monoclinic hafnium zirconate (HfZrO4) (Pc), complex formed by a Zr vacancy and an O vacancy, polar orthorhombic phase, Hf and Zr in alternate (001) planes, charge -3, spin 1/2, on the O site with 1 Hf and 2 Zr at a mean 2.11 Å, about C1 symmetry, nucleus: O with 2 Hf at 2.13 to 2.22 Å and 2 Zr at 2.13 to 2.26 Å, 5.59 Å from the atom with the most spin / PBEsol on HSE06 geometries / ¹⁷O isotropic hyperfine coupling constant: -13.9 MHz / oxygen-17 anisotropic hyperfine constant b, defined by A∥ = a + 2b: -0.99 MHz / quadrupolar coupling constant χ of oxygen-17: -1.41 MHz / spin-up minus spin-down electron count in the atom's Voronoi cell: 0.011 electrons
orthorhombic hafnium(IV) oxide (HfO2) (Pca21), O-site F, charge 0, spin 1/2, on the O site with 3 Hf at a mean 2.10 Å, about C1 symmetry, nucleus: O with 3 Hf at 2.03 to 2.17 Å, 2.17 Å from the atom with the most spin / r²SCAN on HSE06 geometries (remark: this charge is never the stable one; the electron may be partly the host's own) / quadrupolar coupling constant χ of oxygen-17: 1.78 MHz / spin-up minus spin-down electron count in the atom's Voronoi cell: 0.069 electrons
amorphous InGaZnO4 quenched at 3 K/ps, In atom (with a share of the trapped electrons; neighbours O at 2.09, 2.09 and 2.15 Å; nearest metal Ga at 2.62 Å; 3.93 Å from the defect) at interstitial H (charge -1; as a hydroxyl; nearest metals Ga at 2.2 Å, In at 2.5 Å, Zn at 2.6 Å, Ga at 2.7 Å and Ga at 2.8 Å) / LAK ΔSCF on r²SCAN geometries (remark: not checked against measurements; a learned potential made the glass; it may ionize in a larger cell; metals trap two of the electrons, and in HSE06 such forms are almost never as stable as charge +1; includes a lasting rearrangement of the glass; without the cell's charged background, about 0.2 eV higher per unit of positive charge) / In 3d chemical shift in binding energy, referenced to the average of all In sites in the defect-free film: -0.74 eV
the gas-phase reaction ZnMe(vinyl) → ZnMe + vinyl / ωB97M-V//PBE0-D3(BJ) (remark: not checked against measurements) / DH_298 (bond dissociation enthalpy): 339.7 kJ/mol / reaction Gibbs free energy at 298 K and 1 bar: 294 kJ/mol / reaction Gibbs free energy at 500 K and 1 bar: 261 kJ/mol / reaction Gibbs free energy at 700 K and 1 bar: 229 kJ/mol